Calculated properties

According to r2SCAN meta-GGA, a freestanding (110) thin film (t = 0.63 nm) of RhAl (space group Pm-3m) (3-atomic-layer-thick film) has a relaxed interlayer spacing d_1,2 (layers numbered from the top) of 2.079 angstrom and a relaxed interlayer spacing d_2,3 (layers numbered from the top) of 2.079 angstrom.
At the r2SCAN meta-GGA level, a free-standing 1.24 nm thick (110) film of RuSi (space group Pm-3m) (6 atomic layers) shows a relaxed interlayer spacing d_1,2 (layers numbered from the top) of 2.040 angstrom, a relaxed interlayer spacing d_2,3 (layers numbered from the top) of 2.060 angstrom and a relaxed interlayer spacing d_3,4 (layers numbered from the top) of 2.051 angstrom.
According to r2SCAN meta-GGA, a freestanding (110) thin film (t = 1.21 nm) of NiAl (space group Pm-3m) (6-atomic-layer slab, ordered N adsorption on the top side at a coverage of 8.6 × 10¹⁴ atoms/cm²) (remark: the adsorbed layer is unstable against desorbing as molecules) has a relaxed interlayer spacing d_1,2 (layers numbered from the top) of 2.109 angstrom, a relaxed interlayer spacing d_2,3 (layers numbered from the top) of 2.034 angstrom and a relaxed interlayer spacing d_3,4 (layers numbered from the top) of 2.024 angstrom.
At the r2SCAN meta-GGA level, a freestanding (111) thin film (t = 3.08 nm) of Ag (space group Fm-3m) (13-atomic-layer-thick film) shows a relaxed interlayer spacing d_1,2 (layers numbered from the top) of 2.360 angstrom, a relaxed interlayer spacing d_2,3 (layers numbered from the top) of 2.351 angstrom and a relaxed interlayer spacing d_3,4 (layers numbered from the top) of 2.356 angstrom.
At the r2SCAN meta-GGA level, a freestanding (111) thin film (t = 1.11 nm) of Ir (space group Fm-3m) (5-atomic-layer slab, ordered F adsorption on the top side at a coverage of 7.8 × 10¹⁴ atoms/cm²) shows a relaxed interlayer spacing d_1,2 (layers numbered from the top) of 2.162 angstrom, a relaxed interlayer spacing d_2,3 (layers numbered from the top) of 2.232 angstrom and a relaxed interlayer spacing d_3,4 (layers numbered from the top) of 2.217 angstrom.
At the r2SCAN meta-GGA level, a freestanding (110) thin film (t = 1.84 nm) of CuAl2 (space group I4/mcm) (17 atomic planes, both surfaces truncated at the Al plane 1.35 Å above the next Al plane, ordered array of 4.9 F adatoms per nm² on the upper surface) shows a relaxed interlayer spacing d_1,2 (layers numbered from the top) of 1.444 angstrom, a relaxed interlayer spacing d_2,3 (layers numbered from the top) of 0.650 angstrom and a relaxed interlayer spacing d_3,4 (layers numbered from the top) of 0.814 angstrom.
At the r2SCAN meta-GGA level, a freestanding (111) thin film (t = 0.83 nm) of Cu (space group Fm-3m) (4-atomic-layer-thick film) shows a relaxed interlayer spacing d_1,2 (layers numbered from the top) of 2.040 angstrom, a relaxed interlayer spacing d_2,3 (layers numbered from the top) of 2.049 angstrom and a relaxed interlayer spacing d_3,4 (layers numbered from the top) of 2.040 angstrom.
According to r2SCAN meta-GGA, a freestanding (100) thin film (t = 3.04 nm) of Rh (space group Fm-3m) (16-atomic-layer-thick film) has a relaxed interlayer spacing d_1,2 (layers numbered from the top) of 1.821 angstrom, a relaxed interlayer spacing d_2,3 (layers numbered from the top) of 1.907 angstrom and a relaxed interlayer spacing d_3,4 (layers numbered from the top) of 1.913 angstrom.
According to r2SCAN meta-GGA, a freestanding (0001) thin film (t = 4.93 nm) of MoP (space group P-6m2) (31 atomic layers, symmetric Mo termination) has a relaxed interlayer spacing d_1,2 (layers numbered from the top) of 1.393 angstrom, a relaxed interlayer spacing d_2,3 (layers numbered from the top) of 1.685 angstrom and a relaxed interlayer spacing d_3,4 (layers numbered from the top) of 1.574 angstrom.
At the r2SCAN meta-GGA level, a freestanding (10-10) thin film (t = 1.88 nm) of Ru (space group P63/mmc) (16-atomic-layer slab, Ru-terminated on both sides with an unrelaxed first interlayer spacing of 0.78 Å) (remark: magnetic here, unlike the bulk, perhaps spuriously) shows a relaxed interlayer spacing d_1,2 (layers numbered from the top) of 0.688 angstrom, a relaxed interlayer spacing d_2,3 (layers numbered from the top) of 1.544 angstrom and a relaxed interlayer spacing d_3,4 (layers numbered from the top) of 0.777 angstrom.
At the r2SCAN meta-GGA level, a freestanding (111) thin film (t = 1.84 nm) of Al (space group Fm-3m) (8-atomic-layer-thick film) shows a relaxed interlayer spacing d_1,2 (layers numbered from the top) of 2.325 angstrom, a relaxed interlayer spacing d_2,3 (layers numbered from the top) of 2.301 angstrom and a relaxed interlayer spacing d_3,4 (layers numbered from the top) of 2.318 angstrom.
At the r2SCAN meta-GGA level, a freestanding (111) thin film (t = 1.1 nm) of TiN (space group Fm-3m) (9 atomic layers, symmetric Ti termination) (remark: magnetic here, unlike the bulk, perhaps spuriously) shows a relaxed interlayer spacing d_1,2 (layers numbered from the top) of 1.128 angstrom, a relaxed interlayer spacing d_2,3 (layers numbered from the top) of 1.233 angstrom and a relaxed interlayer spacing d_3,4 (layers numbered from the top) of 1.246 angstrom.
At the r2SCAN meta-GGA level, a free-standing 0.67 nm thick (110) film of W (space group Im-3m) (3 atomic layers, with 7 N atoms/nm² adsorbed in an ordered layer on the top face) shows a relaxed interlayer spacing d_1,2 (layers numbered from the top) of 2.244 angstrom and a relaxed interlayer spacing d_2,3 (layers numbered from the top) of 2.167 angstrom.
According to r2SCAN meta-GGA, a freestanding (100) thin film (t = 0.64 nm) of Mo2N (space group I41/amd) (3-atomic-layer-thick film) has a relaxed interlayer spacing d_1,2 (layers numbered from the top) of 2.102 angstrom and a relaxed interlayer spacing d_2,3 (layers numbered from the top) of 2.102 angstrom.
According to r2SCAN meta-GGA, a freestanding (100) thin film (t = 0.69 nm) of TaAs (space group I41md) (4-atomic-layer-thick film) has a relaxed interlayer spacing d_1,2 (layers numbered from the top) of 1.645 angstrom, a relaxed interlayer spacing d_2,3 (layers numbered from the top) of 1.827 angstrom and a relaxed interlayer spacing d_3,4 (layers numbered from the top) of 1.645 angstrom.
At the r2SCAN meta-GGA level, a freestanding (111) thin film (t = 1.72 nm) of ZrN (space group Fm-3m) (13 atomic layers, symmetric Zr termination) (remark: magnetic here, unlike the bulk, perhaps spuriously) shows a relaxed interlayer spacing d_1,2 (layers numbered from the top) of 1.293 angstrom, a relaxed interlayer spacing d_2,3 (layers numbered from the top) of 1.279 angstrom and a relaxed interlayer spacing d_3,4 (layers numbered from the top) of 1.350 angstrom.
At the r2SCAN meta-GGA level, a freestanding (100) thin film (t = 1.31 nm) of CoSi (space group P213) (24 atomic layers thick, both Co/Si surface layers 0.87 Å above the subsurface Co/Si layer as cut) (remark: magnetic here, unlike the bulk, perhaps spuriously) shows an optimized spacing between atomic layers 1 and 2 counted from the top surface (negative since the layers have crossed) of -0.023 angstrom, a relaxed interlayer spacing d_2,3 (layers numbered from the top) of 0.610 angstrom and a relaxed interlayer spacing d_3,4 (layers numbered from the top) of 0.262 angstrom.
At the r2SCAN meta-GGA level, a freestanding (110) thin film (t = 1.75 nm) of Au (space group Fm-3m) (12-atomic-layer-thick film) shows a relaxed interlayer spacing d_1,2 (layers numbered from the top) of 1.262 angstrom, a relaxed interlayer spacing d_2,3 (layers numbered from the top) of 1.587 angstrom and a relaxed interlayer spacing d_3,4 (layers numbered from the top) of 1.407 angstrom.
According to DFT (PBEsol), a freestanding (110) thin film (t = 1 nm) of CoAl (space group Pm-3m) (5-atomic-layer-thick film) has a relaxed interlayer spacing d_1,2 (layers numbered from the top) of 2.010 angstrom, a relaxed interlayer spacing d_2,3 (layers numbered from the top) of 1.990 angstrom and a relaxed interlayer spacing d_3,4 (layers numbered from the top) of 1.990 angstrom.
According to DFT (PBEsol), a freestanding (100) thin film (t = 0.39 nm) of Pt (space group Fm-3m) (2-atomic-layer-thick film) has a relaxed interlayer spacing d_1,2 (layers numbered from the top) of 1.859 angstrom.
At the r2SCAN meta-GGA level, a freestanding (11-20) thin film (t = 1.78 nm) of Os (space group P63/mmc) (13-atomic-layer-thick film) (remark: the relaxation wasn't fully converged; magnetic here, unlike the bulk, perhaps spuriously) shows a relaxed interlayer spacing d_1,2 (layers numbered from the top) of 1.246 angstrom, a relaxed interlayer spacing d_2,3 (layers numbered from the top) of 1.375 angstrom and a relaxed interlayer spacing d_3,4 (layers numbered from the top) of 1.375 angstrom.
At the r2SCAN meta-GGA level, a free-standing 0.9 nm thick (0001) film of Pd2Si (space group P-62m) (5 atomic layers, both faces Pd/Si-terminated and cut 1.75 Å above the next Pd/Si layer) shows a relaxed interlayer spacing d_1,2 (layers numbered from the top) of 1.600 angstrom, a relaxed interlayer spacing d_2,3 (layers numbered from the top) of 1.769 angstrom and a relaxed interlayer spacing d_3,4 (layers numbered from the top) of 1.769 angstrom.
According to r2SCAN meta-GGA, a free-standing 0.71 nm thick (111) film of Al3Sc (space group Pm-3m) (3 atomic layers, with 3.5 N atoms/nm² adsorbed in an ordered layer on the top face) has a relaxed interlayer spacing d_1,2 (layers numbered from the top) of 2.506 angstrom and a relaxed interlayer spacing d_2,3 (layers numbered from the top) of 2.420 angstrom.
At the r2SCAN meta-GGA level, a freestanding (110) thin film (t = 0.64 nm) of IrAl (space group Pm-3m) (3-atomic-layer slab, ordered Cl adsorption on the top side at a coverage of 7.9 × 10¹⁴ atoms/cm²) shows a relaxed interlayer spacing d_1,2 (layers numbered from the top) of 2.131 angstrom and a relaxed interlayer spacing d_2,3 (layers numbered from the top) of 2.103 angstrom.
According to r2SCAN meta-GGA, a freestanding (111) thin film (t = 0.46 nm) of Mo3Si (space group Pm-3n) (7 atomic layers, symmetric Si termination) has a relaxed interlayer spacing d_1,2 (layers numbered from the top) of 0.660 angstrom, a relaxed interlayer spacing d_2,3 (layers numbered from the top) of 0.460 angstrom and a relaxed interlayer spacing d_3,4 (layers numbered from the top) of 0.736 angstrom.
At the r2SCAN meta-GGA level, a freestanding (110) thin film (t = 1.17 nm) of Nb (space group Im-3m) (5-atomic-layer-thick film) shows a relaxed interlayer spacing d_1,2 (layers numbered from the top) of 2.241 angstrom, a relaxed interlayer spacing d_2,3 (layers numbered from the top) of 2.340 angstrom and a relaxed interlayer spacing d_3,4 (layers numbered from the top) of 2.340 angstrom.
According to r2SCAN meta-GGA, a free-standing 2.45 nm thick (111) film of CoSi2 (space group Fm-3m) (24 atomic layers, both faces Si-terminated and cut 0.77 Å above the next Co layer) has a relaxed interlayer spacing d_1,2 (layers numbered from the top) of 0.652 angstrom, a relaxed interlayer spacing d_2,3 (layers numbered from the top) of 0.776 angstrom and a relaxed interlayer spacing d_3,4 (layers numbered from the top) of 1.514 angstrom.
At the r2SCAN meta-GGA level, a freestanding (001) thin film (t = 0.53 nm) of TiSi2 (space group Cmcm) (3-atomic-layer-thick film) shows a relaxed interlayer spacing d_1,2 (layers numbered from the top) of 1.789 angstrom and a relaxed interlayer spacing d_2,3 (layers numbered from the top) of 1.789 angstrom.
According to r2SCAN meta-GGA, a freestanding (111) thin film (t = 0.46 nm) of TiAl (space group P4/mmm) (2-atomic-layer film, indexed in the four-atom cell setting) (remark: magnetic here, unlike the bulk, perhaps spuriously) has a relaxed interlayer spacing d_1,2 (layers numbered from the top) of 2.280 angstrom.
At the r2SCAN meta-GGA level, a freestanding (11-20) thin film (t = 0.44 nm) of WC (space group P-6m2) (3-atomic-layer-thick film) (remark: magnetic here, unlike the bulk, perhaps spuriously) shows a relaxed interlayer spacing d_1,2 (layers numbered from the top) of 1.335 angstrom and a relaxed interlayer spacing d_2,3 (layers numbered from the top) of 1.335 angstrom.
At the r2SCAN meta-GGA level, a freestanding (001) thin film (t = 0.78 nm) of MoSi2 (space group I4/mmm) (6 atomic planes, both surfaces ending in Si 1.29 Å above the adjacent Mo plane as cut, ordered N overlayer adsorbed on the upper surface at a coverage of 9.7 atoms nm⁻²) shows a relaxed interlayer spacing d_1,2 (layers numbered from the top) of 1.315 angstrom, a relaxed interlayer spacing d_2,3 (layers numbered from the top) of 1.287 angstrom and a relaxed interlayer spacing d_3,4 (layers numbered from the top) of 1.290 angstrom.
At the r2SCAN meta-GGA level, a free-standing 0.75 nm thick (001) film of TiSi (space group Pnma) (12 atomic layers, both faces Si/Ti-terminated and cut 1.13 Å above the next Si/Ti layer) shows an optimized spacing between atomic layers 1 and 2 counted from the top surface (negative since the layers have crossed) of -0.069 angstrom, a relaxed interlayer spacing d_2,3 (layers numbered from the top) of 0.887 angstrom and a relaxed interlayer spacing d_3,4 (layers numbered from the top) of 0.292 angstrom.